Calculated properties

Pd2PtAl (space group P4/mmm) by HSE06 hybrid DFT => formation energy per atom -0.72 eV atom⁻¹
NiAgIn4 (space group P4/mmm) by PET-OMat-S (machine-learned potential) => formation energy per atom -0.08 eV atom⁻¹
CaLaAsTe (space group R3m) by DFT (PBEsol) => formation energy per atom -1.55 eV atom⁻¹
Ba2LaAsO6 (space group Fm-3m) by DFT (PBEsol) => formation energy per atom -2.61 eV atom⁻¹
Sr4Li3AgAs4 (space group Imm2) by PET-MAD-S 1.6 (machine-learned potential) => formation energy per atom -1.15 eV atom⁻¹
LaLuCo2Si2 (space group Imma) by DFT (PBEsol) => formation energy per atom -0.74 eV atom⁻¹
LiThNSe (space group R-3m) by HSE06 hybrid DFT => formation energy per atom -1.83 eV atom⁻¹
Ba3Be3AsP2H3 (space group R3) by PET-OMAD-S (machine-learned potential) => formation energy per atom -0.71 eV atom⁻¹